Simulation summary

At the r2SCAN level, Y4ZrAl5 in P4/mmm shows a magnetic moment at the Zr site of 0.37 μ_B.

At the r²SCAN+U level, CeCl8Na2U in #10 shows a magnetic moment at the Ce site of 0.99 μ_B and a magnetic moment at the U site of 2.69 μ_B.

At the r2SCAN level, Al20Cr2Yb in #227 shows a magnetic moment at the Cr site of 1.71 μ_B.

According to r2SCAN, CePa2Pu3P6 in C2/m has a magnetic moment at the Ce site of -0.80 μ_B and a magnetic moment at the Pa site of 0.21 μ_B.

According to r²SCAN+rVV10, Cs3LiPu2Br9 in P-3m1 has a magnetic moment at the Pu site of 5.14 μ_B.

According to r2SCAN, TiCo4Zn in F-43m has a magnetic moment at the Ti site of -0.76 μ_B, a magnetic moment at the Co site of 1.74 μ_B and a magnetic moment at the Zn site of -0.04 μ_B.

According to r2SCAN, Al3CrZr2 in #194 has a magnetic moment at the Zr site of -0.38 μ_B and a magnetic moment at the Cr site of 3.15 μ_B.

According to r2SCAN, FeSb2Zr5 in #140 has a magnetic moment at the Fe site of 2.77 μ_B.

At the r2SCAN level, MgCo8 in I4/mmm shows a magnetic moment at the Mg site of -0.09 μ_B.

At the r²SCAN+U level, Fe5O12Yb3 in #230 shows a magnetic moment at the Yb site of -0.89 μ_B and a magnetic moment at the O site of 0.05 μ_B.

At the r²SCAN+U level, TlFeOsO6 in P312 shows a magnetic moment at the Fe site of 3.93 μ_B, a magnetic moment at the Os site of -0.75 μ_B and a magnetic moment at the O site of 0.03 μ_B.

According to r2SCAN, AgCr4FeSe8 in #216 has a magnetic moment at the Ag site of -0.06 μ_B, a magnetic moment at the Fe site of -3.58 μ_B and a magnetic moment at the Cr site of 2.88 μ_B.

At the r2SCAN level, CrGaPt6 in #123 shows a magnetic moment at the Cr site of 3.13 μ_B.

At the r²SCAN+U level, Cl5Pu2 in #15 shows a magnetic moment at the Pu site of 5.15 μ_B.

According to r²SCAN+U, Am2CeO4 in #55 has a magnetic moment at the Ce site of 0.89 μ_B and a magnetic moment at the Am site of 5.70 μ_B.

At the r2SCAN level, AmCaLi6O6 in #163 shows a magnetic moment at the Am site of 4.64 μ_B and a magnetic moment at the O site of -0.03 μ_B.

According to r²SCAN+rVV10, FrPu2Cl6 in C2/m has a magnetic moment at the Pu site of 5.09 μ_B.

According to r²SCAN+U, Br6K2NpRb in #14 has a magnetic moment at the Np site of 3.77 μ_B.

According to r2SCAN, IrMnS3 in #148 has a magnetic moment at the Mn site of 3.89 μ_B, a magnetic moment at the Ir site of -0.05 μ_B and a magnetic moment at the S site of -0.04 μ_B.

According to r²SCAN+U, Na3UI2Br6 in C2/m has a magnetic moment at the U site of 1.33 μ_B.

At the r²SCAN+U level, MnNpO5Sr in #2 shows a magnetic moment at the Mn site of 3.92 μ_B.

According to r2SCAN, Ba2CrH6 in #225 has a magnetic moment at the Cr site of 2.20 μ_B.

At the r2SCAN level, EuF6Ga in #225 shows a magnetic moment at the Eu site of 5.87 μ_B.

According to r2SCAN, Co2PdPt9 in #123 has a magnetic moment at the Co site of 2.31 μ_B and a magnetic moment at the Pd site of 0.12 μ_B.

According to r²SCAN+U, Br6Fr2LiPu in #225 has a magnetic moment at the Pu site of 4.80 μ_B.

At the r2SCAN level, Ge3La10Te3 in #189 shows a magnetic moment at the Ge site of -0.06 μ_B.

According to r2SCAN, VMnRhIr in Pmmm has a magnetic moment at the V site of -1.19 μ_B, a magnetic moment at the Mn site of 3.34 μ_B and a magnetic moment at the Ir site of 0.05 μ_B.

At the r²SCAN+U level, Cl6PbTlU in #163 shows a magnetic moment at the U site of 2.72 μ_B.

At the r2SCAN level, MnTiV in #74 shows a magnetic moment at the Ti site of -0.64 μ_B, a magnetic moment at the V site of -1.06 μ_B and a magnetic moment at the Mn site of 2.42 μ_B.

At the r2SCAN level, Ni2Rh6Pt in C2/m shows a magnetic moment at the Ni site of 0.96 μ_B and a magnetic moment at the Pt site of 0.24 μ_B.

At the r²SCAN+U level, CoO24P6Sb2V3 in #1 shows a magnetic moment at the Co site of 2.56 μ_B.

At the r²SCAN+rVV10 level, Ac2Ni2Se in R-3m shows a magnetic moment at the Ni site of 0.25 μ_B.